Calculated properties

VWC (P31m, trigonal) | HSE06 | calculated band-gap energy: 0.00 eV